[r2SCAN] Ba2 C3 Cd1 N6 (C2/m) (remark: doubtful: the cell and its end members may not have kept one structure): alloy formation enthalpy from the R-3m parent compounds CdCN2 and BaCN2 = 22.01 meV atom⁻¹